Computed values

alpha-Al2O3 (R-3c, no. 167), Nb at the Al position (Nb_{Al}), charge +1, spin 1/2, about C1 symmetry, nucleus: Nb with 6 O at 1.90 to 2.09 Å, part of the defect and with the most spin; PBEsol on HSE06 geometries (remark: transition-metal guests' couplings missed their lab check; much of the isotropic part may be the PAW potential's error; the PAW potential put a test molecule's isotropic part far off; the orbital term is left out, and may be large); ⁹³Nb Fermi contact hyperfine coupling a_iso: -153 MHz
m-HfO2, Nb at the Hf position complexed with an O interstitial (Nb_{Hf}–O_{i}), charge -2, spin 1/2, about C1 symmetry, nucleus: Nb with 8 O at 2.03 to 2.37 Å, part of the defect and with the most spin; PBEsol on HSE06 geometries (remark: transition-metal guests' couplings missed their lab check; much of the isotropic part may be the PAW potential's error; the PAW potential put a test molecule's isotropic part far off; the orbital term is left out, and may be large); ⁹³Nb Fermi contact hyperfine coupling a_iso: -143 MHz
monoclinic ZrO2 (P21/c), Nb on Zr's site next to Sr on Zr's site, charge 0, spin 1/2, about C1 symmetry, nucleus: Nb with 7 O at 1.83 to 2.30 Å, part of the defect, 3.92 Å from the atom with the most spin; PBEsol on HSE06 geometries (remark: transition-metal guests' couplings missed their lab check; this charge is never the stable one); ⁹³Nb Fermi contact hyperfine coupling a_iso: -0.59 MHz; anisotropic hyperfine constant b of ⁹³Nb (A∥ = a + 2b): 0.20 MHz